With r²SCAN+rVV10, we obtain for Cl8In2SrU (No. 47) an energy above hull of 79 meV/atom, a cohesive energy of 3.92 eV/atom, a density of 4.06 g/cm³ and a formation energy with spin-orbit coupling of -1.934 eV/atom.
Calculations on AuScSe3Sr (No. 63) with r²SCAN yield an energy above hull of 109 meV/atom, a cohesive energy of 4.34 eV/atom, a density of 6.52 g/cm³ and a formation energy with spin-orbit coupling of -1.536 eV/atom.